Computed values

L12 Ni₃Ge, substitutional Li on the Ge site (Li_{Ge}), site fraction 1/8; PBEsol; DOS within ~0.4 eV of E_F 0.865 states/eV per atom; spin polarization ratio near the Fermi energy -7.74 %; net μ_spin per cell 1.606 μ_B; largest atomic spin magnetic moment 0.082 μ_B